At the DFT-PBEsol level, PdPtSi4 (Fdd2) shows a PtSi2–PdSi2 mixing energy (Pnnm endmembers as reference) of -1.169 meV atom⁻¹.